r2SCAN+SOC run on K4In4As3P (P1) finished: orientationally averaged effective hole mass (harmonic average) = 0.824 m_0